Calculated properties

* cadmium sulfide (space group R3m), P_S (site 3 of 3), 1 in every 12 substituted: DFT-LDA (remark: doubtful: it includes the strain energy of another functional's geometry) substitution energy 2.40 eV
* Mg5TiIr6 (space group Immm), (001) surface, 6.5 Å film: r2SCAN+D3(BJ) (remark: doubtful: it includes the strain energy of another functional's geometry) γ_surf 2.33 J/m²